According to r²SCAN+rVV10, BiNaS2 (R-3m) has a formation energy of -0.89 eV per atom.
According to r2SCAN, Co2YGe2 (I4/mmm) has a formation energy of -0.56 eV per atom.
According to r2SCAN, Y4SiS3 (I4/mmm) has a formation energy of -2.00 eV per atom.
At the r2SCAN level, Li5OBr3 (P4/mmm) shows a formation energy of -1.81 eV per atom.